DFT results

We ran DD-PBE0 on HSE06 geometries on Pt on In's site in zinc-blende InP (F-43m) (charge +1, spin 1, about Cs symmetry, nucleus: In with 4 P at 2.55 to 2.59 Å, 4.18 Å from the atom with the most spin, mean of 2 alike) (remark: the ground state is unsure; the isotropic part lacks core polarization) and found that its isotropic hyperfine coupling constant a$_{iso}$ for ¹¹⁵In is 22.3 MHz and its ¹¹⁵In anisotropic HF coupling A$_{aniso}$ (A∥ = A$_{iso}$ + 2A_aniso) is 5.85 MHz.
We ran PBEsol on HSE06 geometries on indium-site cadmium in cubic indium(III) oxide (charge +1, spin 1, on the In site with 6 O at a mean 2.19 Å, about C2 symmetry, nucleus: In with 6 O at 2.15 to 2.27 Å, 2.27 Å from the atom with the most spin, mean of 2 alike) (remark: a lower, rearranged state exists; the isotropic part lacks core polarization) and found that its isotropic hyperfine coupling constant a$_{iso}$ for ¹¹⁵In is -36.0 MHz and its ¹¹⁵In anisotropic HF coupling A$_{aniso}$ (A∥ = A$_{iso}$ + 2A_aniso) is -0.47 MHz.
When indium-site tungsten in monoclinic IGZO (P2/m) (Ga and Zn ordered in rows, charge +2, spin 1/2, on the In site with 6 O at a mean 2.19 Å, about Ci symmetry, nucleus: In with 6 O at 2.13 to 2.30 Å, 3.34 Å from the atom with the most spin, mean of 2 alike) is calculated with DD-PBE0 on HSE06 geometries (remark: sensitive to the k-mesh; the isotropic part lacks core polarization), the isotropic hyperfine coupling constant a$_{iso}$ for ¹¹⁵In is 39.0 MHz and the ¹¹⁵In anisotropic HF coupling A$_{aniso}$ (A∥ = A$_{iso}$ + 2A_aniso) is 0.64 MHz.